Simulation summary

ZrY15Si16 in Cmm2, no. 35
functional: DFT (r2SCAN)
V/N: 21.4 Å3/atom

Cu4Pd3Mn in P4/mmm, no. 123
functional: DFT (r2SCAN)
V/N: 13.2 Å3/atom